chalcopyrite copper gallium selenide
functional: an optimally tuned hybrid (PBE-based)
tuned SR EXX fraction: 25.8 %
WF spread Ω for the orbital used to tune the hybrid: 3.95 Å²

monoclinic Bi5Ga2O12 [C2/m, monoclinic]
functional: r²SCAN+rVV10
remark: the magnetic order is undecided
net magnetic moment μ: 0.05 μB/atom

monoclinic Ge2O6Si [C2/c, monoclinic]
functional: HSE06
calculated bandgap: 5.84 eV

trigonal BaBi2O6 [P-31m, trigonal]
functional: r²SCANh
calculated bandgap: 2.76 eV
experimental value: optical gap = 2.6 eV (diffuse reflectance)

orthorhombic Na2O9Si2Ti2 [Pbcn, orthorhombic]
functional: HSE06
calculated bandgap: 5.09 eV

rhombohedral MnO3Zn [R-3, rhombohedral]
functional: r²SCAN+rVV10
cell volume per atom: 9.7 Å³/atom

tetragonal CeSiSm [I4/mmm, tetragonal]
functional: r²SCAN+rVV10
elongation of the crystal's equilibrium form: 1
degree of flatness of the equilibrium particle shape: 1.14
Wulff-averaged surface energy: 1.18 J/m²
nanoparticle formation energy (size 5 nm): -0.409 eV atom⁻¹
sphericity (Wulff construction): 0.92
area fraction of {001} facets in the Wulff shape: 27 %

CuAsSe [Pbcn], neutral Cu vacancy
functional: r²SCAN
total magnetic moment change ΔM upon vacancy formation: 0.00 μB

orthorhombic MgO4Zn3 [Pmn21, orthorhombic]
functional: HSE06
n-type Fermi surface complexity factor Nv*K* from HSE06: 1
me* (HSE06, lightest direction): 0.29 m₀
maximum eigenvalue of the electron effective mass tensor at the HSE06 level: 0.30 m₀
assured HSE06 conduction-band complexity factor: 1
assured DOS mass md* for electrons from HSE06: 0.29 m₀
smallest HSE06 direct gap between the first and second conduction bands near the band edge (up to 5 eV): 4.34 eV

rhombohedral C2Hf3Zr [R-3m, rhombohedral]
functional: r²SCAN, for its lowest face
specific surface energy: 1.99 J/m²
work function: 3.64 eV

monoclinic Br4NbRbS [C2, monoclinic]
functional: HSE06
calculated bandgap: 2.75 eV

tetragonal S4SnTl2Zn [I-42m, tetragonal]
functional: DD-r²SCANH with spin-orbit coupling
excess of the smallest direct bandgap over the fundamental bandgap at the DD-r2SCANH level: 0.00 eV

tetragonal Cu2LaSn2 [P4/nmm, tetragonal]
functional: r²SCAN
net magnetic moment μ: 0.00 μB/atom

tetragonal AgAlSc4Si4 [P4/m, tetragonal]
functional: r²SCAN
ΔHf: -0.71 eV atom⁻¹

TlAg16Ga7Al8S32 [I-4]
functional: r²SCANh
net magnetic moment μ: 0.00 μB/atom

tetragonal CuSb3Zr2 [P-4m2, tetragonal], (001)-oriented surface
functional: BEEF-vdW, on RPBE's structures
adsorption energy ΔE_H calculated with the BEEF-vdW functional: -0.05 eV